Relaxed structures from a DFT study of Cu on Hf's site in HfSiO4 (I41/amd)

They can include metastable forms, forms that only their symmetry keeps from distorting, and reference structures, such as a clean host or a free molecule. Many lattices were held, and may come from another functional. Learned potentials proposed many of the starting structures, and made any amorphous part.

A supercell with the defect (1 Cu, 29 Hf, 120 O and 30 Si atoms, charge -3), relaxed in r2SCAN:
180
Lattice="9.8718 3.2906 8.9562 3.2906 -9.8718 -8.9562 -3.2906 9.8718 -8.9562" pbc="T T T"
O 0.007 0.311 -16.52
Si 0 1.645 -15.66
O 1.237 -1.714 -15.221
O 1.217 1.652 -14.543
Hf 3.278 1.646 -14.184
O 3.287 -0.429 -13.766
O 0.001 3.732 -13.101
Si 3.293 -1.641 -12.686
Hf 0 1.646 -12.697
O 2.079 -4.933 -12.288
O 2.075 1.647 -12.254
O 4.504 1.627 -12.274
O 2.071 -1.623 -11.618
O 4.513 -1.609 -11.616
Si 3.291 -4.935 -11.184
Si 3.296 1.642 -11.19
Hf 0.004 4.939 -11.203
O -0.001 0.428 -10.778
O 6.595 0.422 -10.778
O 6.556 2.842 -10.798
O 0.002 2.863 -10.778
O 3.298 -3.65 -10.185
O 3.282 -6.077 -10.067
O 3.292 0.431 -10.108
O 3.292 2.858 -10.114
Cu 3.295 -8.224 -9.708
Hf 3.29 -1.654 -9.697
Si 0 1.645 -9.704
Si 6.582 1.644 -9.705
Hf 3.299 4.935 -9.707
O 1.213 -1.647 -9.291
O 5.369 -1.637 -9.287
O -1.213 4.938 -9.292
O 1.214 4.937 -9.298
O 5.296 4.943 -9.22
O 5.384 -4.922 -8.61
O 1.217 1.644 -8.628
O 5.359 1.643 -8.635
O 7.778 1.631 -8.61
O -1.196 8.201 -8.608
Hf 3.291 -5.016 -8.243
Si 6.581 -1.646 -8.207
Hf 3.293 1.641 -8.202
Si 0.003 4.941 -8.216
Si 6.581 4.936 -8.222
O 3.295 -2.873 -7.819
O 3.289 -0.438 -7.784
O 3.269 3.716 -7.787
O 3.255 6.159 -7.789
O 3.286 -6.893 -7.565
O -0.002 3.72 -7.151
O 6.594 -2.859 -7.129
O 6.568 -0.432 -7.129
O 6.578 3.724 -7.118
O 6.593 6.148 -7.12
O 0.019 6.15 -7.132
Hf 6.572 -4.942 -6.716
Si 3.294 -1.675 -6.727
Hf 0 1.645 -6.709
Hf 6.59 1.651 -6.716
Si 3.286 4.938 -6.719
Hf -0.014 8.231 -6.713
O 2.054 -4.868 -6.265
O 4.533 -4.875 -6.263
O 2.086 1.644 -6.304
O 4.51 1.642 -6.324
O 8.629 1.584 -6.264
O 2.075 8.238 -6.302
O 4.506 8.214 -6.302
O 2.077 -1.667 -5.649
O 4.511 -1.678 -5.649
O 8.651 -1.612 -5.649
O 2.074 4.932 -5.639
O 8.655 4.93 -5.587
O 4.507 4.96 -5.65
Si 3.293 -4.921 -5.226
Hf 6.581 -1.645 -5.224
Si 3.306 1.642 -5.224
Si 9.869 1.63 -5.227
Hf -0.001 4.924 -5.222
Hf 6.594 4.935 -5.228
Si 3.291 8.226 -5.225
O 0.007 0.429 -4.862
O -0.006 2.862 -4.863
O 6.602 -6.15 -4.8
O 6.613 -3.716 -4.8
O 6.55 0.426 -4.8
O 6.56 2.859 -4.8
O 0.024 7.011 -4.799
O 6.584 7.01 -4.81
O 9.81 -3.693 -4.187
O 3.351 0.402 -4.186
O 3.36 2.881 -4.185
O 3.293 -3.717 -4.125
O 9.87 0.427 -4.125
O 9.871 2.85 -4.145
O 3.279 7.011 -4.148
O 3.302 9.442 -4.148
Si 6.61 -4.934 -3.721
Hf 9.877 -1.654 -3.734
Hf 3.285 -1.637 -3.734
Si 0 1.646 -3.746
Si 6.552 1.643 -3.721
Hf 3.286 4.922 -3.737
Si 6.579 8.222 -3.73
O 5.368 -1.658 -3.319
O 1.211 -1.649 -3.331
O 7.794 -1.632 -3.319
O 1.212 4.926 -3.33
O 7.797 4.935 -3.298
O 5.367 4.954 -3.318
O 1.334 1.652 -2.885
O 5.373 -4.937 -2.664
O 7.79 1.647 -2.664
O 5.359 8.191 -2.66
O 7.801 8.205 -2.662
O 7.808 -4.933 -2.63
O 5.354 1.642 -2.63
Hf 9.951 -4.936 -2.206
Si 6.581 -1.645 -2.241
Hf 3.211 1.645 -2.206
Hf 9.868 1.643 -2.247
Si 6.576 4.94 -2.233
Hf 3.291 8.226 -2.241
O 3.293 -2.867 -1.815
O 9.856 -2.843 -1.84
O 3.305 -0.448 -1.839
O 9.87 -0.423 -1.815
O 3.316 3.739 -1.842
O 3.277 6.159 -1.822
O 6.573 -2.858 -1.162
O 6.59 -0.433 -1.162
O 6.58 3.724 -1.158
O 6.58 6.151 -1.152
O 6.573 10.232 -1.228
Hf 6.573 1.646 -0.751
Si 3.292 -1.644 -0.745
Si 9.871 -1.647 -0.745
Si 3.29 4.937 -0.749
Hf 6.582 8.235 -0.741
O 11.014 -4.944 -0.383
O 2.15 1.654 -0.383
O 4.577 1.638 -0.264
O 8.658 1.644 -0.341
O 4.503 8.218 -0.331
O 8.648 -1.66 0.328
O 4.514 -1.631 0.328
O 11.068 -1.62 0.348
O 4.513 4.938 0.321
O 8.655 4.937 0.328
Hf 6.581 -1.645 0.748
Si 3.292 1.645 0.735
Si 9.868 1.64 0.741
Hf 6.581 11.597 0.713
Hf 6.579 4.94 0.754
O 6.578 9.454 1.137
O 6.617 0.423 1.167
O 6.604 2.865 1.169
O 6.582 7.019 1.172
O 3.279 0.433 1.836
O 9.854 0.431 1.825
O 3.294 2.857 1.839
O 9.873 2.861 1.805
Hf 9.886 -1.65 2.243
Si 6.586 1.643 2.237
Si 6.578 8.256 2.229
O 5.362 4.938 2.631
O 7.786 4.937 2.652
O 5.365 1.621 3.306
O 7.798 1.649 3.317
O 7.795 8.248 3.307
Hf 9.873 1.658 3.735
Si 6.565 4.939 3.732
O 9.848 -0.429 4.157
O 6.511 3.7 4.771
Hf 6.585 1.659 5.22
O 8.66 1.657 5.627
O 8.537 4.931 6.069
Si 9.871 1.645 6.729
O 9.881 2.787 7.846
